Computed values

At the PBEsol+SOC level, Fe3Co2 (space group I4/mmm) shows a net moment of 2.19 μB/atom.